DFT results

According to HSE06, a vacant N site with Cl introduced at the defect near the boundary between Si3N4 and (001)-oriented Si (0.1 Å deep in Si, measured from interface 1) (remark: one site in one model; the defect moves or rebonds away from this site; includes a wider rearrangement of the stack; this method missed its lab check) has a transition level above valence band of Si (+2/0) of 0.11 eV. At the r2SCAN level, P on Si's site near the interface of SiO2 on Si(001) (model 3) (1.5 Å into the amorphous SiO2 from interface 2, at a site bonded to 4 O) (remark: one site in one model; one charge is only metastable; includes a wider rearrangement of the stack; the same calculation in HSE06 missed its lab check) shows a transition level above valence band of Si (+1/0) of 1.12 eV. At the r2SCAN level, interstitial Si near the interface of Si4O5N2 on Si(001) (1.6 Å into the Si from interface 1, bonded to 1 N + 1 O + 1 Si at charge +2, bonded to 2 Si at charge -1) (remark: one site in one model; a metastable level in HSE06; the defect moves or rebonds away from this site; its depth differs with its charge; the same calculation in HSE06 missed its lab check) shows a transition level above valence band of Si (+2/+1) of 0.22 eV. At the HISS level, an O vacancy near the interface of HfO2/SiO2 on Si(001) (model 2) (0.3 Å into the amorphous HfO2 from interface 3, the second interface of SiO2 with HfO2, at a site bonded to 3 Hf) (remark: one site in one model; a metastable level in HSE06; the same calculation in HSE06 missed its lab check) shows a transition level above valence band of Si (+1/0) of 0.85 eV.